Simulation summary

Crystal	System	Theory	Remark	Result
single interstitial Rh atom in a-TeO₂	Fermi level at mid-gap	HSE06 on r2SCAN geometries	not checked against measurements; a learned potential made the glass; no lower charge was tried	charge state with the lowest formation energy 1 e
bare Pt(111)	Cl atom (bonded to 3 Pt of the surface) of adsorbed atomic Cl, coverage 0.94 per nm²	r2SCAN ΔSCF on r2SCAN+rVV10 geometries	-	E_B(Cl 2p3/2) (E_F = 0, calibrated to one experimental line) 198.48 eV